DFT results

At the Stillinger-Weber (force field) level, monoclinic Cd2HgSeTeS [C2] shows an isotropic aggregate VS of 1.971 km/s and a ΘD (elastic) of 213.9 K. At the MACE-MPA-0 (machine-learned potential) level, monoclinic Ba3CuAg2O6 [C2/m] shows an isotropic aggregate VS of 2.599 km/s and a ΘD (elastic) of 335.1 K. At the DFT-PBEsol level, cubic TlInPd2F6 [Fm-3m] shows an isotropic aggregate VS of 1.599 km/s and a ΘD (elastic) of 216.8 K. At the DFT-r2SCAN level, tetragonal Au2Na5Ag [P-4m2] shows an isotropic aggregate VS of 1.233 km/s and a ΘD (elastic) of 147.9 K.